Calculated properties

An O atom (bonded to 2 Si at 1.63 to 1.70 Å with an angle of 148°; 2.2 Å from the defect's centre; 1.8 Å into the Si from the interface) at a Si vacancy (charge 0; 2.1 Å into the Si from the interface) in a stack of SiO₂ on silicon(001) strained 1.5% in biaxial tension was studied in r2SCAN ΔSCF on HSE06 geometries (remark: atoms' shifts narrowly missed their lab check; one small model of the interface; atoms move off their sites), where its O 1s BE shift vs. the same atom without the defect equals -0.56 eV.